DFT results

The reaction O-H* + HfCl4 → O-HfCl3* + HCl at a full inhibitor layer of butylphosphonic acid (bound by BuPO3H2 + OH* → PC4H10O3* + H2O; 3.4 per nm²) on non-crystalline SiO2 with 4.1 surface OH groups per square nanometer (1.45 nm² cell) was studied in rev-vdW-DF2//r2SCAN+rVV10 (remark: not checked against measurements; an unconfirmed saddle; one patch of a glass that a learned potential made; the slab has a lower form), where its transition-state energy relative to the separated reactants equals 0.79 eV, its Ea from the adsorbed state equals 2.41 eV and its ΔETS, inhibited minus uninhibited surface, each at its best site equals 1.25 eV.
Within ωB97M-V//r2SCAN+rVV10, the reaction N-H* + HfCl4 → N-HfCl3* + HCl at a full inhibitor layer of dichlorodimethylsilane (bound by SiMe2Cl2 + H* → SiC2H6Cl* + HCl; 2.6 per nm²) on amorphous Si3N4 with 4.3 NH2 and 4.3 NH per 100 Å² of surface (1.16 nm² cell) (remark: not checked against measurements; its edge-sharing tetrahedra may be unusually reactive; one patch of a glass that a learned potential made; the slab has a lower form) is found to have a transition-state energy relative to the separated reactants of 0.54 eV, an Ea from the adsorbed state of 1.33 eV, a ΔETS, inhibited minus uninhibited surface, each at its best site of 1.87 eV, a reaction energy with the products still adsorbed, referenced to the separated reactants of -0.36 eV and a reaction energy to the fully separated products, referenced to the separated reactants of -0.03 eV.